DFT results

MACE-MPA-0 (machine-learned potential) run on orthorhombic PtNiSi2 (No. 26), under uniaxial strain of +1% in the [010] direction finished: cell volume per atom = 13.7 Å3/atom
revPBE+D3(BJ) run on monoclinic Cu3Al5 (No. 6), under biaxial strain of -2.4% in the (001) plane finished: mean density of states in a window of roughly ±0.2 eV centred on E_F = 0.287 states/eV per atom
PBEsol run on wurtzite aluminium nitride (No. 186), (0001) in-plane biaxial strain of +3.6%, no out-of-plane cell relaxation finished: low-frequency dielectric constant = 9.6 [expt.: unstrained AlN (wurtzite, P63mc): static permittivity = 8.8]
PBE+D3(BJ) run on monoclinic Sn4PbGe3 (No. 6), shear strain of +1.5% between the [010] and [001] directions finished: mean density of states in a window of roughly ±0.2 eV centred on E_F = 0.097 states/eV per atom
PBE run on orthorhombic TaNbO5 (No. 71), 3 GPa finished: cell volume per atom = 13.9 Å3/atom
SevenNet-0 (machine-learned potential) run on tetragonal Mo2Co (No. 140) finished: cell volume per atom = 14.2 Å3/atom
LDA (VWN) run on hexagonal lutetium sesquioxide finished: theoretical band-gap energy = 3.75 eV [expt.: Lu2O3 (Ia-3): band gap = 5.5 eV]
optB88-vdW run on monoclinic CoPd3Si4 (No. 6) finished: theoretical band-gap energy = 0.00 eV
LDA run on hexagonal Pd2Ir2GeSi (No. 187) finished: mean density of states in a window of roughly ±0.2 eV centred on E_F = 0.494 states/eV per atom
HSE06@PBE run on zinc-blende GaN (F-43m), at 4 GPa finished: theoretical band-gap energy = 2.93 eV [expt.: GaN (cubic, F-43m) at ambient pressure: band gap = 3.3 eV]
HSE03 run on Mg2SnBr6, two-dimensional structure finished: theoretical E_g^dir = 3.829 eV
PBEsol run on TiMoN2 (P63/mmc) (remark: without LO-TO splitting) finished: highest phonon wavenumber at q = 0 (without LO–TO splitting) = 624 cm-1
r²SCAN run on orthorhombic InGa3P2As2 (No. 38) finished: theoretical band-gap energy = 1.11 eV
vdW-DF run on trigonal HgAs2O6 (No. 162) finished: Voigt–Reuss–Hill shear modulus = 39.73 GPa, E_Hill = 106.2 GPa, elastic stiffness c11 = 235.4 GPa, elastic stiffness c12 = 107.6 GPa, elastic stiffness c13 = 57.22 GPa
rev-vdW-DF2 run on trigonal Sn2SeCTe5 (No. 156) finished: enthalpy of formation = 0.37 eV atom⁻¹
PBEsol run on Ti4CN3 (C2/m), +2.4% biaxial strain in the (001) plane finished: largest N–ligand distance in the first coordination shell = 2.180 Å, strain component in the direction normal to (001) = -1.190 %